DFT results

When a pair made of a boron substitutional on aluminum and a calcium substitutional on aluminum in wurtzite AlN (charge 0, spin 1/2, about Cs symmetry, nucleus: Al with 4 N at 1.82 to 1.91 Å, 1.91 Å from the atom with the most spin, mean of 2 alike) is calculated with HSE, the ²⁷Al CQ is 5.55 MHz, the ηQ is 0.49, the atomic spin population (Voronoi partitioning) is 0.000 electrons, the s-orbital spin population in the atom's PAW sphere is -0.003 electrons, the site-projected net spin of p character (PAW sphere) is -0.005 electrons and the integrated d spin density inside the atomic PAW sphere is 0.004 electrons.